First-principles data

r2SCAN with spin–orbit coupling predicts that CsCuPS3 (space group P21/c) has an energy separation of the spin-split valence bands of 0.00 meV, a valence-band spin-splitting strength αv of 0.00 eV Å, a conduction-electron spin splitting of 0.00 meV and a conduction-band spin-splitting constant α of 0.00 eV Å.